Relaxed structures from a DFT study of the reaction HCHO* → CH2* + O* on Ir(111) precovered with 7.8 CO per nm²

They can include metastable forms and reference structures, such as a clean host or a free molecule. Learned potentials proposed many of the starting structures, and made any amorphous part.

A slab (C8Ir96O8), relaxed in rev-vdW-DF2 with the first 64 atoms held:
112
Lattice="10.9144 0 0 -5.4572 9.4522 0 0 0 27.5" pbc="T T F"
Ir 1.364 0.788 6
Ir 4.093 0.788 6
Ir 6.822 0.788 6
Ir 9.55 0.788 6
Ir 0 3.151 6
Ir 2.729 3.151 6
Ir 5.457 3.151 6
Ir 8.186 3.151 6
Ir -1.364 5.514 6
Ir 1.364 5.514 6
Ir 4.093 5.514 6
Ir 6.822 5.514 6
Ir -2.729 7.877 6
Ir 0 7.877 6
Ir 2.729 7.877 6
Ir 5.457 7.877 6
Ir 0 0 8.228
Ir 2.729 0 8.228
Ir 5.457 0 8.228
Ir 8.186 0 8.228
Ir -1.364 2.363 8.228
Ir 1.364 2.363 8.228
Ir 4.093 2.363 8.228
Ir 6.822 2.363 8.228
Ir -2.729 4.726 8.228
Ir 0 4.726 8.228
Ir 2.729 4.726 8.228
Ir 5.457 4.726 8.228
Ir -4.093 7.089 8.228
Ir -1.364 7.089 8.228
Ir 1.364 7.089 8.228
Ir 4.093 7.089 8.228
Ir 0 1.575 10.456
Ir 2.729 1.575 10.456
Ir 5.457 1.575 10.456
Ir 8.186 1.575 10.456
Ir -1.364 3.938 10.456
Ir 1.364 3.938 10.456
Ir 4.093 3.938 10.456
Ir 6.822 3.938 10.456
Ir -2.729 6.301 10.456
Ir 0 6.301 10.456
Ir 2.729 6.301 10.456
Ir 5.457 6.301 10.456
Ir -4.093 8.665 10.456
Ir -1.364 8.665 10.456
Ir 1.364 8.665 10.456
Ir 4.093 8.665 10.456
Ir 1.364 0.788 12.684
Ir 4.093 0.788 12.684
Ir 6.822 0.788 12.684
Ir 9.55 0.788 12.684
Ir 0 3.151 12.684
Ir 2.729 3.151 12.684
Ir 5.457 3.151 12.684
Ir 8.186 3.151 12.684
Ir -1.364 5.514 12.684
Ir 1.364 5.514 12.684
Ir 4.093 5.514 12.684
Ir 6.822 5.514 12.684
Ir -2.729 7.877 12.684
Ir 0 7.877 12.684
Ir 2.729 7.877 12.684
Ir 5.457 7.877 12.684
Ir 2.721 0.015 14.891
Ir 10.904 0.011 14.911
Ir 4.083 2.348 14.888
Ir 6.848 2.353 14.89
Ir -2.706 4.727 14.914
Ir 0 4.704 14.909
Ir 2.718 4.716 14.883
Ir 5.468 4.72 14.883
Ir -4.084 7.1 14.883
Ir -1.368 7.069 14.892
Ir 1.37 7.092 14.888
Ir 4.094 7.105 14.885
Ir 0.017 9.448 14.886
Ir -1.351 2.356 14.95
Ir 1.365 2.367 14.956
Ir 2.739 9.45 14.96
Ir 5.466 1.588 17.038
Ir 4.133 3.946 17.038
Ir 6.788 3.947 17.043
Ir 0.007 6.305 17.032
Ir 2.758 6.282 17.028
Ir 5.458 6.258 17.044
Ir -1.357 8.648 17.024
Ir -4.072 8.657 17.032
Ir 0.028 1.55 17.245
Ir 2.804 1.547 17.303
Ir 8.146 1.585 17.267
Ir -1.37 3.97 17.266
Ir 1.421 3.98 17.293
Ir -2.751 6.338 17.305
Ir 1.325 8.623 17.3
Ir 4.124 8.594 17.291
C 3.141 1.406 19.116
C 0.119 1.476 19.093
C 7.916 1.619 19.103
C -1.374 4.121 19.108
C 1.662 4.243 19.108
C -2.936 6.639 19.119
C 4.207 8.267 19.11
C 1.044 8.385 19.113
O 3.372 1.315 20.245
O 0.18 1.439 20.246
O 7.767 1.625 20.249
O 1.835 4.407 20.239
O -3.074 6.855 20.246
O 4.242 8.044 20.244
O 0.859 8.218 20.242
O -1.373 4.221 20.259
